Calculated properties

| crystal | space group | system | theory | result |
|---|---|---|---|---|
| Be7Ti3Si2 | R3m, #160 | - | DFT-r2SCAN | formation energy from the elements -0.34 eV atom⁻¹ |
| Al3Na3Te2O12 | Ia-3d, #230 | - | DFT-r2SCAN | formation energy from the elements -2.20 eV atom⁻¹ |
| Al2HgGeSb4 | I-42m, #121 | temperature: 300 | Boltzmann equation in r²SCAN | r2SCAN BTE lattice thermal conductivity at 300 K, averaged over x, y and z 4.77 W/mK; 300 K lattice thermal conductivity (LTC) in the lowest-κ direction from r2SCAN Boltzmann transport calculations 4.17 W/mK; max/min LTC anisotropy at 300 K (DFT-r2SCAN + BTE) 1.22; average relative linewidth ⟨Γ/ω⟩ at 300 K from the r2SCAN phonon Boltzmann equation 0.79 %; relative coherence contribution to the lattice thermal conductivity at 300 K (BTE, r2SCAN) 1.26 % |
| ordered InSe0.5S0.5 | R3m, #160 | - | r²SCAN+rVV10 | shear modulus G 16 GPa; elastic modulus 41 GPa |
| GeSe | Cmcm, #63 | - | HSE06 with spin-orbit coupling | ΔEg (smallest vertical gap minus band gap, HSE06 with SOC) 0.01 eV; HSE06 energy gap without minus with spin-orbit interaction 0.02 eV |
| WCrNi2O8 | Amm2, #38 | - | DFT-r2SCAN | magnetization M 0.00 μB/atom |
| Mg3Nb2O8 | C2/m | - | DFT-HSE06 | calculated bandgap energy 5.93 eV |
| PdP2 | C2/c, #15 | - | r²SCAN+rVV10 | compression modulus 125 GPa |
| GaIn2Mg5 | I4/mcm, #140 | (301) surface plane | DFT-r2SCAN | surface energy 0.66 J/m² |
| Nb2CaO4 | Pbcm, #57 | - | an independent-particle absorption spectrum (r²SCAN, shifted to HSE06's gap) | calculated absorption onset relative to the band gap 0.24 eV; optical birefringence at 589 nm 1.289; real part of the complex refractive index at 589 nm 3.10 |
| IrMo8 | P-31m, #162 | no spin | DFT-r2SCAN | crystallographic density Dx 11.43 g cm⁻³; E_coh per atom 5.75 eV atom⁻¹; DOS at the Fermi level 0.77 per eV per atom |
| LiZnVO4 | R-3 | temperature: 300 | Boltzmann equation in PET-MAD, on a structure that the potential relaxed and DFT didn't | directionally averaged lattice contribution to the thermal conductivity at 300 K (MLFF + BTE) 4.00 W/mK; highest principal lattice thermal conductivity at 300 K from the Peierls–Boltzmann equation with a machine-learned force field 4.43 W/mK; smallest principal value of the MLIP-based BTE lattice thermal conductivity tensor at 300 K 3.78 W/mK; max/min LTC anisotropy at 300 K (MLIP-BTE) 1.17; κL,avg (300 K, isotopically pure, BTE, MLIP) 4.03 W/mK; MLIP-BTE average phonon linewidth normalized by frequency at 300 K 1.83 % |